Calculated properties

Task: estimate the DFT (PBEsol) result for AsTe (space group Fm-3m, cubic) (+0.5% biaxial strain in the (111) plane).
Answer: energy relative to the unstrained cell 0.080 meV/atom and mean in-plane stress, positive in tension 0.223 GPa

Q: What does rigid-ion Morse (force field) give for baddeleyite (ZrO₂) (+1% uniaxial strain along [001])?
A: The energy relative to the unstrained cell is 0.575 meV/atom and the uniaxial stress, positive in tension is 1.458 GPa.